DFT results

H-covered Si(110), reaction PH3(g) + H* → PH2* + H2(g) (exchange with a surface group; the two bonds swap partners) at a surface Si atom, lateral cell area of 1.25 nm² / transition-state theory on HSE06-D3(BJ)//r²SCAN+rVV10 (remark: not checked against measurements) / base-10 logarithm of the per-site rate (s⁻¹, per free site) of barrier crossing from the gas at 1 Torr and 400 °C: -11.9 / base-10 logarithm of the per-site rate (s⁻¹, per free site) of barrier crossing from the gas at 1 Torr and 600 °C: -8.4 / base-10 logarithm of the per-site rate (s⁻¹, per free site) of barrier crossing from the gas at 1 Torr and 800 °C: -6.2 / base-10 logarithm of the per-site rate (s⁻¹, per free site) of barrier crossing from the gas at 1 Torr and 1000 °C: -4.6
non-crystalline SiO2 bearing 4.1 fluorine atoms per nm², etch step (*O)SiF3 + CF2(g) → SiF3-CF2-*O (CF2 inserting into the Si-O back bond; once the site has reacted with 1 HF), at a site with one Si that starts bonded to F at 1.56, F at 1.57, F at 1.57 and O at 1.61 Å, whose 1.61 Å bond breaks, 1.45 nm² cell / transition-state theory on r²SCAN+rVV10 (remark: this method missed its lab check on barriers; one patch of a glass that a learned potential made; one site of one small amorphous model; the surface is metastable, as it has a lower form) / log10 reaction rate (s⁻¹ per free site, from gas, 1 Torr, 25 °C): -4.1 / log10 reaction rate (s⁻¹ per free site, from gas, 1 Torr, 250 °C): -2.3 / log10 reaction rate (s⁻¹ per free site, from gas, 1 Torr, 600 °C): -1.2 / decadic logarithm of the barrier-crossing rate constant in s⁻¹ from the adsorbed state at 25 °C: 2.7 / decadic logarithm of the barrier-crossing rate constant in s⁻¹ from the adsorbed state at 250 °C: 5.6